DFT results

At the r2SCAN+rVV10 shifted to the HSE06 gap level, C6H9ClN2O6P2 (space group P-1) shows a long-wavelength refractive index of 1.75, an ε∞ of 3.05, a refractive index n (λ = 589 nm) of 1.79, a double refraction at long wavelengths of 0.298, an optical birefringence at 589 nm of 0.362 and an Abbe no. of 18. At the r2SCAN+rVV10 shifted to the HSE06 gap level, Cs5S2F (space group C2/c) shows a long-wavelength refractive index of 1.89, an ε∞ of 3.58, a refractive index n (λ = 589 nm) of 1.97, a double refraction at long wavelengths of 0.042, an optical birefringence at 589 nm of 0.056 and an Abbe no. of 15. According to r2SCAN shifted to the HSE06 gap, Na2NbF6 (space group P4_2/mnm) has a long-wavelength refractive index of 1.45, an ε∞ of 2.10, a refractive index n (λ = 589 nm) of 1.46, a double refraction at long wavelengths of 0.015, an optical birefringence at 589 nm of 0.016 and a direct absorption edge (α = 1 μm⁻¹) of 7.85 eV. At the r2SCAN shifted to the HSE06 gap level, Li4YNp3Se8 (space group R-3m) shows a long-wavelength refractive index of 2.63, an ε∞ of 6.93, a refractive index n (λ = 589 nm) of 3.05, a double refraction at long wavelengths of 0.320, an optical birefringence at 589 nm of 0.670 and a direct absorption edge (α = 1 μm⁻¹) of 1.47 eV. In the lab, BiOF (P4/nmm) shows a refractive index of 2.213 (zavaritskite, at 589 nm). At the r2SCAN shifted to the HSE06 gap + spin-orbit coupling level, zavaritskite (BiOF) shows a long-wavelength refractive index of 2.18, an ε∞ of 4.77, a refractive index n (λ = 589 nm) of 2.26, a double refraction at long wavelengths of 0.111, an optical birefringence at 589 nm of 0.129 and an Abbe no. of 20. At the r2SCAN+rVV10 shifted to the HSE06 gap level, Ba2SrSb2 (space group P2_1/c) shows a long-wavelength refractive index of 2.78, an ε∞ of 7.72, a refractive index n (λ = 589 nm) of 3.64, a double refraction at long wavelengths of 0.051, an optical birefringence at 589 nm of 0.349 and a direct absorption edge (α = 1 μm⁻¹) of 1.85 eV. At the r2SCAN+U shifted to the HSE06 gap level, Na2FeTeO6 (space group R3) shows a long-wavelength refractive index of 2.14, an ε∞ of 4.59, a refractive index n (λ = 589 nm) of 2.02, a double refraction at long wavelengths of 0.449, an optical birefringence at 589 nm of 0.996 and a direct absorption edge (α = 1 μm⁻¹) of 1.67 eV. At the r2SCAN shifted to the HSE06 gap + spin-orbit coupling level, Fr2LiScF6 (space group Fm-3m) shows a long-wavelength refractive index of 1.57, an ε∞ of 2.46, a refractive index n (λ = 589 nm) of 1.58, an Abbe no. of 81, a direct absorption edge (α = 1 μm⁻¹) of 8.34 eV and a calculated absorption onset relative to the band gap of 0.08 eV. At the r2SCAN+U shifted to the HSE06 gap level, Ti2Sn(PO4)3 (space group R-3c) shows a long-wavelength refractive index of 3.12, an ε∞ of 9.74, a refractive index n (λ = 589 nm) of 1.89, a double refraction at long wavelengths of 2.781, an optical birefringence at 589 nm of 0.223 and a direct absorption edge (α = 1 μm⁻¹) of 0.41 eV. According to r2SCAN+rVV10 shifted to the HSE06 gap, CsAlTe2 (space group C2/c) has a long-wavelength refractive index of 2.24, an ε∞ of 5.00, a refractive index n (λ = 589 nm) of 2.37, a double refraction at long wavelengths of 0.119, an optical birefringence at 589 nm of 0.136 and an Abbe no. of 12. At the r2SCAN+rVV10 shifted to the HSE06 gap level, Cd4MnSe5 (space group I-4) shows a long-wavelength refractive index of 2.45, an ε∞ of 6.00, a refractive index n (λ = 589 nm) of 2.71, a double refraction at long wavelengths of 0.002, an optical birefringence at 589 nm of 0.012 and a direct absorption edge (α = 1 μm⁻¹) of 1.84 eV. At the r2SCAN+rVV10 shifted to the HSE06 gap level, C10H6Cl2N2O2 (space group P21/c) shows a long-wavelength refractive index of 1.84, an ε∞ of 3.40, a refractive index n (λ = 589 nm) of 1.92, a double refraction at long wavelengths of 0.255, an optical birefringence at 589 nm of 0.320 and an Abbe no. of 14.